crystal & symmetry & case & functional & ionisation energy [eV] \\
\hline
Cu3GaAl2Se6 & C2 & (111) surface, ending in 3 Cu over 3 Se, 3 Cu, 3 Se and Ga2Al, from the bulk band edges & HSE06 & 5.69 \\
LiTaF6 (lithium hexafluorotantalate) & R-3 & (10-14) facet, outermost layer a half layer of F, subsurface a half layer of F and LiTaF2, from the bulk band edges & HSE06 & 12.08 \\
Ge7Si25 (001) & P1 & outermost layer Ge3Si, subsurface 4 Si, from the bulk band edges & r²SCAN & 4.88 \\
C20H28CoNa2O26 (111) & P-1 & outermost layer HO3, subsurface CH5O, from the bulk band edges & HSE06 & 6.63 \\
BaSrLaBiO6 (001) & P-1 & outermost layer O, subsurface BaSr, O and 2 O, from the bulk band edges & r²SCAN & 4.43 \\
Gd3Y13O24 (001) & C2 & outermost layer O, subsurface YO, from the bulk band edges & r²SCAN & 5.18 \\
ZnIrF6 (0001) & R-3 & outermost layer a half layer of Zn, subsurface 3 F, from the bulk band edges & HSE06 & 10.02 \\
SrCa2V2O8 (0001) & R-3 & outermost layer Ca, subsurface 3 O, from the bulk band edges & r²SCAN & 5.31 \\
Ca3As4 (130) & Fdd2 & outermost layer Ca (out of 3 Ca), subsurface a half layer of As and 2 As, from the bulk band edges & r2SCAN+rVV10 & 3.68 \\
Ca2Mg2As3 (100) & C2/m & outermost layer Ca, subsurface As, from the bulk band edges & HSE06 & 2.53 \\
Na2TeO3 (sodium tellurate(IV)) & P21/c & (001) facet, outermost layer O (out of NaO2), subsurface Te (out of TeO), O (out of TeO), NaO (out of NaO2), Na, Na, NaO2, TeO, TeO, NaO2 and Na, from the bulk band edges & HSE06 & 6.12 \\
Y4Hf3O12 (01-1) & P-1 & outermost layer O, subsurface O, O, O and O, from the bulk band edges & HSE06 & 7.23 \\
C12H12BIN8Pb (1-11) & P-1 & outermost layer H (out of BC3NH3), subsurface C (out of C2N2H), H (out of NH), CH, H (out of PbCH2), a half layer of N, PbCH (out of PbCH2), C, C, N (out of NH), CN2H (out of C2N2H), NH, C2H, BC3NH2 (out of BC3NH3) and CN2H2I, from the bulk band edges & HSE06 & 5.31 \\
CoP2 & P21/c & (010) surface, ending in P over Co, from the bulk band edges & HSE06 & 5.91 \\
Fe10O11 (101) & P-1 & outermost layer O, subsurface Fe, from the bulk band edges & r2SCAN+U & 4.46 \\
InSiSe3 & P-31m & (10-13) surface, ending in Se over Se, half a plane of Si, Se, In, Se and Se, from the bulk band edges & HSE06 & 6.31 \\
Sr3V2H2O5 (101) & Immm & outermost layer a half layer of Sr, subsurface H, Sr and O, from the bulk band edges & HSE06 & 2.94 \\
Sr2CuGaO3S & P4/nmm & (100) surface, ending in Sr2CuGaO3S over Sr2CuGaO3S, from the bulk band edges & HSE06 & 3.99 \\
ullmannite-type IrSbSe (110) & - & outermost layer Se, subsurface Ir2SbSe, from the bulk band edges & HSE06 & 5.59 \\
Ca3NiMnO6 (11-20) & R-3c & outermost layer 2 Ca, subsurface 2 O, from the bulk band edges & r2SCAN+U & 4.16 \\
indium orthovanadate-V (010) & - & outermost layer 2 O, subsurface In, from the bulk band edges & HSE06 & 7.71 \\
CoInTiS3 & P21/m & (10-2) surface, ending in S (out of TiS) over Ti (out of TiS) and InS, from the bulk band edges & r²SCAN & 5.12 \\
BaCu(PO4)F (010) & P212121 & outermost layer a half layer of O, subsurface a half layer of O, Cu, O, P, F, BaO, BaO, F, P, O, Cu, 2 O, 2 O and Cu, from the bulk band edges & r²SCAN & 6.47 \\
Hg3BeS4 (102) & I-42m & outermost layer S, subsurface Hg3BeS2, from the bulk band edges & r²SCAN & 5.98 \\